DFT results

* antiperovskite Y3TlC, point defect V_C^0, 40 atoms/cell: PBEsol average displacement of first-nearest-neighbor atoms away from the defect site 0.069 angstrom, maximum host-atom displacement 0.069 angstrom
* Bi2 O2 Se1(100) surface [I4/mmm], 7.7 Å slab: PBE ionization potential 5.00 eV; vs expt.: Bi2 O2 Se1 (I4/mmm): ionisation energy = 5.1 eV (n-type, valence band level)
* norsethite BaMgC2O6(11-20) surface [R-3m], 5.0 Å slab: PBEsol ionization potential 6.49 eV
* K2 Nb1 O6 Ta1 [Fm-3m]: PBE ΔEf -2.61 eV atom⁻¹
* Bi1 Sb1 Se3, atomically thin sheet: HSE06@PBE theoretical bandgap 1.16 eV
* CuCoAl2 [P4/mmm], (110) surface, 6.0 Å film: LDA surface energy per unit area 1.88 J m⁻²
* monoclinic HfO2 [P21/c], (001) surface, 5.2 Å film: PBE theoretical bandgap 4.19 eV; vs expt.: bulk HfO2 (monoclinic, P21/c): band gap = 5.8 eV
* C1 Cs1 N1(010) surface [Amm2], 14.4 Å slab: r2SCAN+D4 EA 1.21 eV